DFT results

According to RPBE, H at the Σ3 (111)[1-10] STGB in bcc Mo (1.45 solute atoms per nm²) (remark: the same calculation in r2SCAN missed its lab check) has an energy change on moving the solute from its most stable bulk Mo site to the most stable segregation site (negative if bound) of -0.88 eV.